Computed values

With TM, we obtain for Sn2ZrS3Se3 (space group P3m1) (remark: doubtful: it includes the strain energy of another functional's geometry) a formation energy of -0.8 eV per atom.
Calculations on TaTe2H (space group R3m) with SCAN+rVV10 yield a formation energy of -0.4 eV per atom.
Calculations on chalcopyrite LiInTe2 (space group I-42d) with PBEsol yield a formation energy of -0.6 eV per atom.
With r²SCAN+D3(BJ), we obtain for half-Heusler CaLiP a formation energy of -1.1 eV per atom.
With r²SCAN+SOC, we obtain for SnZrScC (space group P-6m2) a formation energy of -0.9 eV per atom.
With PBEsol, we obtain for AlHfSe (space group P4/nmm) a formation energy of -0.8 eV per atom.
With r²SCAN, we obtain for YCaS2 (space group P6_3/mmc) a formation energy of -2.3 eV per atom.
With LDA, we obtain for ScHfZnGa (space group P4mm) (remark: doubtful: it includes the strain energy of another functional's geometry) a formation energy of -0.4 eV per atom.
With r²SCAN, we obtain for NiIrMo2 (space group I4/mmm) a formation energy of -0.1 eV per atom.
With SOGGA, we obtain for MnV3Ta2 (space group R-3m) a formation energy of -0.3 eV per atom.
Calculations on In6Sc4MgCa (space group C2/m) with vdW-DF3-opt1 yield a formation energy of -0.4 eV per atom.
Calculations on RuMoTaW (space group P4mm) with r²SCAN yield a formation energy of -0.1 eV per atom.
With SCAN+rVV10, we obtain for ScLaRb2S4 (space group P-3m1) a formation energy of -2.1 eV per atom.
With PET-OMat-S+D3(BJ) (machine-learned potential), we obtain for ScHg2AgSe3S (space group Cm) a formation energy of -0.6 eV per atom.
With LDA, we obtain for ZrHf2Se2Te4 (space group P3m1) a formation energy of -1.0 eV per atom.
Calculations on bismuth selenide chloride (space group P3m1) with PET-OMat-S+D3(BJ) (machine-learned potential) yield a formation energy of -0.8 eV per atom.
With PET-MAD-S 1.6 (machine-learned potential), we obtain for Bi3Y4La4Sb (space group I4mm) a formation energy of -0.9 eV per atom.
Calculations on BaAu2PbTe4 (space group I222) with GAM (remark: doubtful: it relaxed to a cell whose proportions differ from the given one's by over 8%) yield a formation energy of -0.4 eV per atom.
With PBEsol, we obtain for B2Se2ClF (space group Amm2) (remark: doubtful: it includes the strain energy of another functional's geometry) a formation energy of -0.8 eV per atom.
Calculations on Cu4Ca2Te3Se (space group Cm) with PBEsol yield a formation energy of -0.7 eV per atom.
With r²SCAN+D3(BJ)-ATM+SOC, we obtain for Zr3AgZn2 (space group P4mm) a formation energy of -0.2 eV per atom.
With HSE06, we obtain for Y3Co2Ga (space group P4/mmm) a formation energy of -0.5 eV per atom.
Calculations on ordered Rb0.75Li0.25I2 (space group Cm) with r²SCAN yield a formation energy of -1.2 eV per atom.
Calculations on bismuth antimonate (space group I4_1/a) with r²SCAN+D3(BJ) yield a formation energy of -1.4 eV per atom.